Task: estimate the PBEsol on r²SCAN geometries result for vacancy-mediated migration of Cu in Al1 C1 V2 (P6₃/mmc, no. 194) (substituting for Al, as a complex with a vacant Al site) (remark: not checked against measurements; activation energies built on it missed their lab check).
Answer: migration barrier (within the (001) plane) 0.84 eV and top of the highest hop in which the guest moves (above the lowest guest-vacancy pair) 0.81 eV